Ca₃AgGa₂ in P4/mmm by GGA-PBEsol -> 300 K lattice-scattering resistivity in the basal plane 27.32 μΩ·cm, ρc (phonon-limited, 300 K) 35.84 μΩ·cm, λe-ph 0.794, mean free path of electrons at 300 K 5.967 nm
SrH₄O₂Br₂ in C2/m by MS0 (remark: doubtful) -> directional harmonic mean hole mass ⟨1/mh*⟩⁻¹ 2.369 mₑ
delafossite AgInO₂, under uniaxial strain of -2.4% in the [11̄00] direction by HSEsol -> frequency of the lowest Γ-point optical mode (negative values denote imaginary frequencies) 82.98 cm^-1
La₂Te₂S in R3̄m by DSH -> calculated band gap Eg 1.8 eV